formula & case & theory & remark & result \\
\hline
gaseous VI3⁻ & anion of: vanadium triiodide & ωB97M-V//ωB97X-D3(BJ) & - & multiplicity of the most stable spin state 4 \\
bare W(110) surface & reaction Hf(NMe2)4 → C8H23HfN4* + H* (by C-H scission; Hf(NMe2)4 = tetrakis(dimethylamido)hafnium) at a full inhibitor layer of butylphosphonic acid (bound by BuPO3H2 → PC4H10O3* + ½ H2; 5.4 per nm²), less one molecule per cell,, supercell area 1.48 nm², p$_{gas}$ = 10 Pa & transition-state theory on optB88-vdW//r2SCAN+rVV10 & not checked against measurements; from a constrained structure, not a true saddle; the reference layer relaxed to a lower form; with estimated vibrations & log10 of the surface reaction rate constant relative to the adsorbed state, k in s⁻¹, T = 250 °C -32.9 \\
the gas-phase dissociative electron attachment e⁻ + InMe2(NEtMe) → InMe(NEtMe) + CH3⁻ & - & PBE0-D3(BJ)//ωB97X-D3(BJ) & not checked against measurements & thermochemical threshold at 0 K 2.68 eV \\
a Ga dangling bond (backed by two As and one O) near the interface of Al2O3 on Ga-terminated GaAs(001) & 0.8 Å into the GaAs from interface 1, the upper cation-terminated (001) face of GaAs against Al2O3, total charge +1, reaction: Ga-H → bare Ga + H in a nearby bond & HSE06 + transition-state theory with a kT/h prefactor & one path at one site in one model; the bonds that change differ from those named; the products have a lower arrangement; not checked against measurements & log10(k$_{rev}$/s⁻¹) with zero-point energy correction at 125 °C 10.5; log10(k$_{rev}$/s⁻¹) with zero-point energy correction at 400 °C 11.7 \\